First-principles data

Within PBEsol, GeSb₂Se₄ in R3̄m, #166 (-0.75% biaxial strain in the (0001) plane) is found to have a volume of 23 Å³/atom.
Within PBEsol, Ti₃Al₄ in C2/m, #12 is found to have a density of states within about 0.2 eV of the Fermi level of 0.739 states/eV per atom.
PbCdSe₂ in R3̄m, #166 was studied in SevenNet-0 (machine-learned potential), where its bulk modulus equals 54 GPa.
Within PBE+D3(BJ), HfAsI in P3m1, #156 is found to have a formation energy of -0.8 eV/atom.
delafossite CuInO₂ in R3̄m, #166 was studied in r2SCAN (remark: doubtful), where its hole mass (harmonic mean over directions) equals 3.233 m_e.
Within non-SCC DFTB (tight binding), SiO2 in P6222 (+4.5% uniaxial strain along [1-100]) is found to have an energy relative to the unstrained cell of 10.36 meV/atom and a uniaxial stress, positive in tension of 5.900 GPa.
cinnabar-phase CdTe (+3% biaxial strain in the (10-10) plane) was studied in PBE, where its mean in-plane stress, positive in tension equals 1.728 GPa.
Sn₃S₂Se in Immm, #71 (-3% biaxial strain in the (100) plane) was studied in PET-OMAD-S (machine-learned potential), where its energy relative to the unstrained cell equals 13.08 meV/atom and its mean in-plane stress, positive in tension equals -2.933 GPa.
Within r2SCAN, Li₅MnO₄ in Aea2, #41 is found to have a largest spin moment on one atom of 3.570 μB.
Within PET-OMAD-S+D3(BJ) (machine-learned potential), Mg2ZnO3 in P-3m1 (-1.2% biaxial strain in the (0001) plane) is found to have a volume of 9 Å³/atom.
AlInN₂ in R3̄m, #166 was studied in PBEsol (remark: doubtful), where its hole mass (harmonic mean over directions) equals 0.693 m_e.
Within PET-OMAD-S+D3(BJ) (machine-learned potential), willemite-II Si₃N₄ (-3% biaxial strain in the (110) plane) is found to have an energy relative to the unstrained cell of 30.71 meV/atom and a mean in-plane stress, positive in tension of -17.99 GPa.
Fe₃Co₂Mn in P3̄m1, #164 (+0.5% biaxial strain in the (0001) plane) was studied in PBEsol, where its density of states within about 0.2 eV of the Fermi level equals 0.991 states/eV per atom, its spin polarisation near the Fermi level equals 29.86 %, its largest spin moment on one atom equals 2.550 μB, its energy relative to the unstrained cell equals 0.687 meV/atom and its mean in-plane stress, positive in tension equals 2.078 GPa.
Within vdW-DF-cx, MoReS₃Te in P3m1, #156 is found to have a density of states within about 0.2 eV of the Fermi level of 0.476 states/eV per atom.
An isolated sheet of Sn₃V₂O₈ (+3.6% biaxial strain in its plane) was studied in PBE, where its ionization potential equals 5.7 eV.
GeSi₇ in Pmm2, #25 was studied in LDA (remark: without LO-TO splitting), where its highest zone-center phonon equals 512 cm-1.
Within LDA, Ga₃Al₂As₅ in R3m, #160 is found to have a volume of 22 Å³/atom.
RuO₄ in C2/c, #15 (at 8 GPa) was studied in r2SCAN+D3(BJ), where its calculated band gap equals 2.2 eV.
Within HSE06@PBE, Mo₂SSe₂Te in P3m1, #156 (+1.5% biaxial strain in the (0001) plane) is found to have a calculated band gap of 0.8 eV.
Within LDA, BiScAl₂O₆ in I4̄2m, #121 (at 4 GPa) is found to have a calculated band gap of 2.7 eV.
Fe₃Co₃S₈ in R3̄m, #166 (+3% biaxial strain in the (0001) plane) was studied in SevenNet-0 (machine-learned potential), where its energy relative to the unstrained cell equals 10.79 meV/atom and its mean in-plane stress, positive in tension equals 3.944 GPa.
An isolated sheet of HfZrNbSe₆ (-0.75% biaxial strain in its plane) was studied in PBE, where its energy relative to the unstrained cell equals 1.193 meV/atom and its mean in-plane stress, positive in tension equals -0.622 N/m.
SnGeSi₂O₈ in Pm, #6 (-1% biaxial strain in the (010) plane) was studied in GW (G0W0 from PBE), where its calculated smallest direct gap equals 4.224 eV.
Within r2SCAN, NiAg in P6̄m2, #187 is found to have a mean Fermi velocity of 3.461 10⁵ m/s.